First-principles data

1. orthorhombic ScPb2NbO6 (Pmm2), -3% equibiaxial strain in (010): SevenNet-l3i5 (machine-learned potential) energy relative to the unstrained cell 16.49 meV/atom, mean in-plane stress, positive in tension -6.581 GPa
2. trigonal ordered In0.75Ga0.25Se (P3m1), under biaxial strain of -3% in the (0001) plane, other dimensions fixed: PBE+D3(BJ) energy relative to the unstrained cell 15.35 meV/atom, mean in-plane stress, positive in tension -3.050 GPa
3. trigonal ordered ZnSe0.5Te0.5 (P3m1), +0.75% equibiaxial strain in (11-20): revPBE (remark: doubtful: it includes the strain energy of another functional's geometry) energy relative to the unstrained cell -1.434 meV/atom
4. tetragonal SrCu2O2 (I41/amd), -2% equibiaxial strain in (110): rigid-ion Morse (force field) (remark: doubtful: it relaxed to a cell whose proportions differ from the given one's by over 8%) energy relative to the unstrained cell 4.604 meV/atom, mean in-plane stress, positive in tension -2.721 GPa
5. cryolite-type Na3ScCl6, -1.6% equibiaxial strain in (001): PET-OMAD-S (machine-learned potential) energy relative to the unstrained cell 1.818 meV/atom, mean in-plane stress, positive in tension -0.786 GPa
6. tetragonal ordered Cd0.5Zn0.5S (P-4m2), under biaxial strain of -4.5% in the (001) plane, other dimensions fixed: Stillinger-Weber (force field) energy relative to the unstrained cell 51.11 meV/atom, mean in-plane stress, positive in tension -8.751 GPa
7. monoclinic ordered SnGe1.5Si0.5N4 (Pm), under biaxial strain of +2% in the (001) plane, other dimensions fixed: PBE energy relative to the unstrained cell 9.992 meV/atom, mean in-plane stress, positive in tension 5.950 GPa
8. orthorhombic ordered In0.5Al0.5N (Pmc21), +2.4% equibiaxial strain in (001): PBE energy relative to the unstrained cell 14.12 meV/atom, mean in-plane stress, positive in tension 7.043 GPa
9. CaC2-type SrC2, under uniaxial strain of +1.5% in the [110] direction: PET-OMAD-S (machine-learned potential) energy relative to the unstrained cell 1.179 meV/atom, uniaxial stress, positive in tension 1.311 GPa
10. InSb, +3% equibiaxial strain in (001): PET-OMat-S (machine-learned potential) energy relative to the unstrained cell 8.250 meV/atom, mean in-plane stress, positive in tension 1.325 GPa
11. AlIn2GaO6 (R3), -4.5% biaxial strain in the (0001) plane: MACE-MPA-0 (machine-learned potential) energy relative to the unstrained cell 57.17 meV/atom, mean in-plane stress, positive in tension -18.93 GPa
12. trigonal SrNbSbS6 (P312), under uniaxial strain of +3% in the [0001] direction, other dimensions fixed: MACE-MPA-0 (machine-learned potential) energy relative to the unstrained cell 2.842 meV/atom, uniaxial stress, positive in tension 1.140 GPa
13. orthorhombic ordered Mg0.5Zn0.5O (Pmn21), under uniaxial strain of -3% in the [010] direction: rigid-ion Morse (force field) energy relative to the unstrained cell 2.929 meV/atom, uniaxial stress, positive in tension -2.560 GPa
14. rhombohedral LuAl3O6 (R3), under uniaxial strain of -0.8% in the [1-100] direction: PBE energy relative to the unstrained cell 0.562 meV/atom, uniaxial stress, positive in tension -2.217 GPa
15. Al3PAsSb (P3m1), +1.5% shear strain between [0001] and [11-20]: r2SCAN energy relative to the unstrained cell 0.614 meV/atom, shear stress 0.543 GPa
16. monoclinic ordered In0.75Ga0.25Se0.625S0.375 (Pm), -1.6% equibiaxial strain in (001): PET-OMat-S+D3(BJ) (machine-learned potential) energy relative to the unstrained cell 3.962 meV/atom, mean in-plane stress, positive in tension -1.487 GPa
17. W2SSe3 (P3m1), -0.75% biaxial strain in the (0001) plane: PET-MAD-S 1.6+D3(BJ) (machine-learned potential) energy relative to the unstrained cell 1.792 meV/atom, mean in-plane stress, positive in tension -1.928 GPa
18. trigonal In5GaTe2Se4 (P3m1), +2.4% equibiaxial strain in (0001): PBE+D3(BJ) energy relative to the unstrained cell 7.039 meV/atom, mean in-plane stress, positive in tension 1.510 GPa
19. Cs4NaLiSb2Cl12 (I4/mmm), -3% uniaxial strain along [001], other dimensions held: PBEsol energy relative to the unstrained cell 5.450 meV/atom, uniaxial stress, positive in tension -2.045 GPa
20. hexagonal Nb6AlSiC4 (P-6m2), under +4.5% shear between [11-20] and [1-100]: PET-MAD-S 1.6 (machine-learned potential) energy relative to the unstrained cell 8.379 meV/atom, shear stress 4.606 GPa
21. monoclinic Cd4ZnHgTe6 (Pm), under uniaxial strain of +0.75% in the [010] direction: PET-OMat-S (machine-learned potential) energy relative to the unstrained cell 0.244 meV/atom, uniaxial stress, positive in tension 0.290 GPa
22. rhombohedral CdHgAsBr (R3m), under uniaxial strain of -1.2% in the [0001] direction: PBEsol energy relative to the unstrained cell 0.600 meV/atom, uniaxial stress, positive in tension -0.505 GPa
23. tetragonal ZrTa7C8 (I4/mmm), +1.2% equibiaxial strain in (001): MACE-MPA-0 (machine-learned potential) energy relative to the unstrained cell 7.963 meV/atom, mean in-plane stress, positive in tension 9.119 GPa
24. h-BN (P63/mmc), +2% uniaxial strain along [0001]: LDA energy relative to the unstrained cell 0.183 meV/atom, uniaxial stress, positive in tension 0.506 GPa
25. GaBiO4 (P3121), -1.5% biaxial strain in the (0001) plane: PBE energy relative to the unstrained cell 1.242 meV/atom, mean in-plane stress, positive in tension -0.523 GPa
26. anatase TiO2 (I41/amd), -1.5% biaxial strain in the (001) plane: GFN1-xTB (tight binding) energy relative to the unstrained cell 3.155 meV/atom, mean in-plane stress, positive in tension -3.283 GPa
27. CuAu-ordered GaAs0.5Sb0.5 (P-4m2), +3% equibiaxial strain in (001): PBEsol energy relative to the unstrained cell 12.24 meV/atom, mean in-plane stress, positive in tension 2.526 GPa
28. HfZrMo4N6 (P3m1), +0.8% biaxial strain in the (0001) plane: PET-OMat-S (machine-learned potential) energy relative to the unstrained cell 1.759 meV/atom, mean in-plane stress, positive in tension 3.201 GPa
29. trigonal Hg6S2Se3Te (P3m1), -1% equibiaxial strain in (0001): Stillinger-Weber (force field) energy relative to the unstrained cell 1.470 meV/atom, mean in-plane stress, positive in tension -0.848 GPa
30. tetragonal CdGeS2 (I4/mcm), +3.6% equibiaxial strain in (001): revTPSS (remark: doubtful: it includes the strain energy of another functional's geometry) energy relative to the unstrained cell 0.611 meV/atom
31. trigonal InGa2N3 (P3m1), +1% equibiaxial strain in (0001): GFN1-xTB (tight binding) energy relative to the unstrained cell 1.535 meV/atom, mean in-plane stress, positive in tension 1.705 GPa
32. orthorhombic NbWO4 (Cmmm), under +2.25% shear between [001] and [100]: PBEsol energy relative to the unstrained cell 2.435 meV/atom, shear stress 3.048 GPa